Compound, System, Method, Wiberg bond index (WBI) for the Si-Ge bond to the departing group, IAO partial charge of the central Si [e], IAO-derived partial atomic charge on the Ge being displaced [e], Wiberg bond index of the newly formed Si–O bond
intermediate in the aqueous oxidation of SiH2(GeH3)-GeH3 (a cluster model of SiGe) by HO2⁻ at the Si-Ge bond, "4 further explicit waters, etchant at 1 mol/L, multistep oxidation; at this point: adduct", ωB97M-V/SMD//B3LYP-D4, 0.92, 0.58, 0.15, 0.38